Calculated properties

Compound  Space group  System  Theory  Remark  Result
a-Al2O3 with F coverage of 7.2 nm⁻²  -  F atom (bonded to Si) of intact adsorbed SiF4, coverage 0.90 per nm²  r2SCAN ΔSCF on r2SCAN+rVV10 geometries  not checked against measurements; one small patch, and a learned potential made the glass; the surface is metastable, as it has a lower form; at best metastable, as a reacted form is lower; a bond of the surface opens  F 1s core-level shift (CLS) from the line of F bound to Si in gas-phase SiF4 -1.25 eV; initial-state F 1s chemical shift referenced to Si-bonded F in the free SiF4 molecule -0.12 eV; core-hole screening part of the F 1s CLS relative to F bonded to Si in an isolated SiF4 molecule -1.13 eV
gas-phase dissociative electron attachment e⁻ + SnMeBr → SnBr + CH3⁻  -  -  r2SCAN-D4//ωB97X-D3(BJ)  not checked against measurements  reaction threshold energy from thermochemistry at 0 K 2.27 eV
ferroelectric o-phase (Pca21) ZrO2 (001) layer between two grounded N-terminated TaN (111) contacts  -  8 cation planes thick, rock-salt TaN strained to fit the film, abrupt single-domain model, polarization counted from cubic fluorite, polarity named as it started  r2SCAN+rVV10  not checked against measurements  average out-of-plane polar cation–anion displacement in the bulk 0.29 Å
interstitial H in amorphous Ga2O3  -  mean over samples  r2SCAN + transition-state theory  a learned potential made the glass; the activation energy is too high, to judge by measurements  common logarithm of the defect's effective diffusion coefficient in cm² s⁻¹, 100 °C, EF = EC, trapping at charge -1 included -18.7; common logarithm of the defect's effective diffusion coefficient in cm² s⁻¹, 200 °C, EF = EC, trapping at charge -1 included -15.1; common logarithm of the defect's effective diffusion coefficient in cm² s⁻¹, 300 °C, EF = EC, trapping at charge -1 included -12.7; common logarithm of the defect's effective diffusion coefficient in cm² s⁻¹, 400 °C, EF = EC, trapping at charge -1 included -11.1
MgO  Fm-3m  Sb on Mg's site, charge +1, no free-carrier scattering, 1e20 defects/cm³  PBEsol (partly with r2SCAN force constants) + T-matrix and Boltzmann transport  the same calculation in r2SCAN missed its lab check on dopants that give free carriers; the defect's scattering is probably a little low  average phonon-defect scattering rate at 2 THz due to force-constant changes only 0.20 ns⁻¹; average phonon-defect scattering rate at 3 THz due to force-constant changes only 1.3 ns⁻¹; average phonon-defect scattering rate at 4 THz due to force-constant changes only 5.7 ns⁻¹; average phonon-defect scattering rate at 6 THz due to force-constant changes only 83 ns⁻¹; average phonon-defect scattering rate at 8 THz due to force-constant changes only 140 ns⁻¹; average phonon-defect scattering rate at 12 THz due to force-constant changes only 200 ns⁻¹
monoclinic hafnia  -  Cr_Hf, charge -1, spin 3/2, about C1 symmetry, nucleus: Hf with 7 O at 2.04 to 2.27 Å, 3.29 Å from the atom with the most spin  DD-PBE0 on HSE06 geometries  hardly checked against measurements for such a metal; the isotropic part lacks core polarization  isotropic hyperfine coupling constant of ¹⁷⁷Hf 4.00 MHz; axial part (A∥ − A_iso)/2 of the ¹⁷⁷Hf hyperfine tensor 0.22 MHz
(100)-oriented Si (2×1 reconstruction, starting termination of one H per dimer atom, subsequent HCl uptake of 2.5 nm⁻²)  -  recoil ejection of SiHCl2 from the surface, kick along the outward normal to the group SiHCl2 as a whole, which has 1 Si-Si bond to the surface and whose Si lies 1.08 Å below the highest atom, 1.18 nm² cell at 0 K  r2SCAN molecular dynamics  not checked against measurements  kinetic energy left in the outward centre-of-mass motion of SiHCl2 once free of the surface, estimated for a recoil of 4.356 eV 0.07 eV
a-GaZnO (Ga:Zn = 1:1)  -  Zn atom (bonded to 5 O; 2.98 Å from the defect) at an O vacancy holding two H (charge 0; as two H on metals; the missing O was bonded to 2 Ga and 2 Zn; nearest metals Ga at 1.9 Å, Zn at 2.3 Å, Zn at 2.7 Å, Zn at 3.0 Å and Ga at 3.0 Å)  LAK on r2SCAN geometries  such values missed their lab check; a learned potential made the glass  electric quadrupole interaction constant C_Q(⁶⁷Zn) -15.9 MHz